Simulation summary

formula & symmetry & functional & result \\
\hline
Pd$_{7}$YSi$_{2}$ & I4/mmm & r²SCAN & imaginary dielectric function ε$_{2}$ (interband only) at 0.5 eV 53; imaginary dielectric function ε$_{2}$ (interband only) at 0.75 eV 35; imaginary dielectric function ε$_{2}$ (interband only) at 1 eV 19; imaginary dielectric function ε$_{2}$ (interband only) at 1.25 eV 14; imaginary dielectric function ε$_{2}$ (interband only) at 1.5 eV 17; imaginary dielectric function ε$_{2}$ (interband only) at 2 eV 22 \\
BiPd$_{12}$Y$_{3}$ & P4/mmm & r²SCAN & enthalpy of formation -0.7 eV atom⁻¹ \\
Zn$_{3}$Co$_{2}$La$_{4}$ & P2/m & r²SCAN & Co–Co nearest-neighbor distance 2.40 Å; Zn–Zn nearest-neighbor distance 2.77 Å; shortest Co–Zn bond length 2.84 Å; shortest La–Co bond length 2.85 Å \\
ZnPtGe & P4/nmm & r²SCAN & Ge quadrupolar coupling magnitude 9.05 MHz; highest zero-field quadrupole resonance frequency of the Ge nuclei 1.51 MHz \\
SnSiSe3 & P-31m & r²SCAN+rVV10 & avg. Bader charge (Sn) 1.05 e; avg. Bader charge (Si) 1.66 e; avg. Bader charge (Se) -0.91 e \\
La2YbNbO6 & P21/c & r²SCAN & mean La Bader volume 18.6 Å³; mean Yb Bader volume 12.9 Å³; mean Nb Bader volume 10.3 Å³; mean O Bader volume 13.5 Å³ \\
V$_{2}$IrSe$_{6}$ & P-1 & r²SCAN+rVV10 & net magnetic moment μ 0.2 μB per atom \\
AuRb$_{4}$O & Cmcm & r²SCAN+rVV10 & λ$_{dip}$ (reflectance) 570 nm; reflectance at the dip 4 % \\